First-principles data

Ga4AlP3As2 (space group R3m), (11-20) surface, 3.9 Å film; HSE06; computed lowest direct bandgap 2.732 eV
1T-PtSe2 (space group P-3m1), Lu substituting for Pt, 1 in 9; OFR2 (remark: doubtful: it includes the strain energy of another functional's geometry); substitutional energy -2.32 eV
Mo1 Pt14 V1 (space group P4/mmm), neutral Pt vacancy (site 4 of 5), 32-atom cell, from the pure elements; r²SCAN; formation energy 1.21 eV
Heusler YPd2Sn; mBEEF (remark: doubtful: it includes the strain energy of another functional's geometry); formation energy -0.98 eV atom⁻¹
Au3 Pt1 (space group Pmm2); r²SCAN; a-axis length 2.880 Å; lattice parameter b 4.800 Å; c 4.902 Å
HfZr2TiTe8 (space group P2/m); vdW-DF-C09; density of states N(E) averaged over approximately EF ± 0.4 eV 0.382 states/eV per atom
Ag5 Mg1 Sr1 (100) (space group I-4m2), 3.6 Å film; HSE06; density of states N(E) averaged over approximately EF ± 0.2 eV 0.317 states/eV per atom
ditungsten trinitride (space group P6_3/mmc); LDA; density of states N(E) averaged over approximately EF ± 0.4 eV 0.414 states/eV per atom
Fe4Pt3Pd2 (space group C2/m), (001) surface, 7.7 Å film; r²SCAN; net magnetic moment μ 1.69 μ_B/atom
Cu4 Sc3 Si2 (space group P-62m), neutral Si vacancy, 27-atom cell; HSE06; density of states N(E) averaged over approximately EF ± 0.4 eV 0.397 states/eV per atom
N2 Ta1 Y1 (space group Pnma); HSE12s+SOC; density of states N(E) averaged over approximately EF ± 0.4 eV 0.135 states/eV per atom
Bi1 Sb1 Sc2 Ti2 (space group I4mm), neutral Sc on the Bi site, 30-atom cell; HSE12s; density of states N(E) averaged over approximately EF ± 0.4 eV 0.869 states/eV per atom
Ba2HfMoO6 (space group Fm-3m), neutral Mo-on-Hf antisite, 40-atom cell; OFR2 (remark: doubtful); density of states N(E) averaged over approximately EF ± 0.4 eV 0.347 states/eV per atom; DOS spin polarization near EF 50.45 %; total magnetic moment per cell 5.562 μB; maximum local spin moment 1.491 μB
AgAuIn2O4 (space group P2/m); HSE06; mean atomic volume 14.8 Å³/atom
C1 Hf1 N1 Nb1 (space group P3m1); r²SCAN; a-axis length 3.122 Å; c 10.85 Å
Al2O3 (space group Pbcn), Pb substituting for Al, 1 in 16; DD-r2SCANH; computed largest energy gap near the Fermi level 3.083 eV; computed E_LUMO − E_HOMO 2.528 eV; total magnetic moment per cell 1 μB [lab value: undoped Al2O3 (α, R-3c): band gap 8.8 eV (direct)]